- bare RuAl(110), surface Ru atom (bonded to 6 Al and 4 Ru, and to C and Al of the adsorbate; 0.2 Å above the adsorbate-free surface's top heavy atom; one of 2 alike) beside intact adsorbed AlMe3, coverage 1.00 per nm²: RPBE ΔSCF on r2SCAN+rVV10 geometries (remark: its lab check passed, but had no case like this) Ru 3d5/2 BE shift from the substrate signal 0.22 eV
- P63mc ZnO containing 1.2×10²¹ cm⁻³ of Si_Zn substitutional defects (2.78% of Zn sites), periodic array of neutral dopants, at the undoped r2SCAN lattice, no spin-orbit coupling: DFT-r2SCAN (remark: not checked against measurements) Fermi energy measured from the bottom of the conduction band in the dopant-free host with as many added electrons and a uniform neutralizing background 1.691 eV
- gas-phase ion-pair formation e⁻ + Si2H5(NiPr2) → SiH3SiHN(CH(CH3)2)2⁺ + H⁻ + e⁻, parent molecule: (diisopropylamino)disilane: CCSD(T)//ωB97X-D3(BJ) (remark: not checked against measurements) 0 K thermochemical limit for the reaction 8.68 eV
- gas-phase dissociative ionization e⁻ + InMe2(OH) → InMe2 + OH⁺ + 2 e⁻: PBE0-D3(BJ)//ωB97X-D3(BJ) (remark: not checked against measurements) 0 K thermochemical limit for the reaction 16.79 eV
- Pt(PF3)4 adsorbed on bare Cu(111), coverage 1.14 per nm², intact: r2SCAN+rVV10 (remark: at best metastable, as a reacted form is lower in r2SCAN+rVV10) deformation energy of the substrate 0.10 eV, E(adsorbate in adsorbed geometry) − E(relaxed free adsorbate) 3.32 eV, interaction energy of the strained adsorbate and surface in the distortion/interaction analysis -4.30 eV, nonlocal dispersion component of E_ads -1.09 eV
- monoclinic O₂Zr [P2₁/c, monoclinic], germanium substituting for zirconium, charge -1, spin 1/2, about C1 symmetry, nucleus: Zr with 7 O at 2.04 to 2.28 Å, 3.65 Å from the atom with the most spin: DD-PBE0 on HSE06 geometries (remark: this charge is never the stable one; the isotropic part is numerically unsure by about 3 MHz; the isotropic part lacks core polarization) ⁹¹Zr isotropic hyperfine coupling constant -7.12 MHz
- gas-phase reaction MoF4 → MoF3 + F: r2SCAN-D4//PBE0-D3(BJ) ΔH_rxn at 298 K 455.9 kJ mol⁻¹
- H-terminated Si(110) (apart from the reaction site), band of the rock of SiH3 bonded to Si (mixed with the motion of the slab's own bonds; 2 modes per cell) at the reacting site after the step SiH4(g) → SiH3* + H* (at two bonded surface atoms (bare Si and bare Si)), 1.3 nm² cell: DFT-PBEsol (remark: the product may have lower forms) intensity-weighted ⟨ν̃_harm⟩ 499 1/cm
- the gas-phase dissociative electron attachment e⁻ + Nb(NtBu)Cl2 → NbCl2⁻ + NtBu: B2GP-PLYP-D3(BJ)//ωB97X-D3(BJ) (remark: not checked against measurements; a ground state's spin is unsure) 0 K thermochemical limit for the reaction 4.44 eV
- TaRuB [Pmma], r2SCAN structure, axes b < c < a: DFT-PBEsol Sharvin conductance per unit area through the (111) plane 0.788 ×10¹⁵ S/m²
- two-atom system of uncharged Nb and Te in free space, lowest electronic state found, relative to the separate atoms: scalar-relativistic LDA (remark: not checked against measurements) pair potential V(r) at r = 0.8 Å 606.5 eV, pair potential V(r) at r = 0.9 Å 380.2 eV, pair potential V(r) at r = 1 Å 248.3 eV, pair potential V(r) at r = 1.1 Å 165.4 eV, pair potential V(r) at r = 1.2 Å 110.7 eV, pair potential V(r) at r = 1.3 Å 74.24 eV
- alpha-quartz O₂Si [P3₂21, trigonal], pair made of tin substituting for silicon and carbon substituting for silicon, charge 0, atom: C with 4 O at 1.39 to 1.40 Å, part of the defect: DFT-r2SCAN ground-state q_Bader(C) 2.29 e
- Al [Fm-3m], cleavage on the (311) plane, cut between atomic planes 1.20 Å apart: r2SCAN+rVV10 on r2SCAN geometries (remark: not checked against measurements) relaxed cleavage energy (sum over both faces, 1×1 cell) 2.58 J/m2, unrelaxed work of separation (both surfaces combined) 2.62 J/m2, ideal cleavage strength (rigid separation, estimated at the opening where the r2SCAN stress peaks) 15.2 GPa
- amorphous InGaZnO_x (In/Ga/Zn molar ratio 2/1/1), Ga atom (bonded to 4 O; 2.33 Å from the defect) at interstitial H (charge -1; as a hydroxyl; nearest metals Ga at 2.3 Å, Zn at 2.5 Å, In at 2.7 Å, In at 2.8 Å and Zn at 2.8 Å): DFT-r2SCAN (remark: such values missed their lab check; a learned potential made the glass; it may ionize in a larger cell; metals trap two of the electrons, and in HSE06 such forms are almost never as stable as charge +1; includes a lasting rearrangement of the glass) C_Q(⁷¹Ga) 22.7 MHz, EFG asymmetry parameter η 0.09
- thermal atomic layer deposition of NiSi from Ni(CH₂CHCH₂)₂ followed by Si₃H₈ on the mixed Ni/Si-terminated NiSi(111) surface, doses: 10 Pa for 2 s then 100 Pa for 10 s, with 5 s purges: a mean-field microkinetic model on rev-vdW-DF2 (worse than guessing on published processes) (remark: this model missed its lab check; growth from the precursor alone may be false; the model has no sink for the precursor's carbon, so any that stays limits growth; unlimited, CVD-like growth from an endless supply of gas, off the film's composition, with solid C favoured; the amount may depend on the film's assumed reach; the precursor alone deposits more if its residues can form a compound) net Ni growth per cycle at 400 °C 48 atoms/nm², net Si growth per cycle at 400 °C 96 atoms/nm²
- two-atom system of uncharged In and Pt in free space, lowest electronic state found, spin-unrestricted: scalar-relativistic r2SCAN (remark: spin-contaminated, so the true ground state's may differ) number of excess majority-spin electrons at a distance of 0.45 Å 1, number of excess majority-spin electrons at a distance of 0.5 Å 1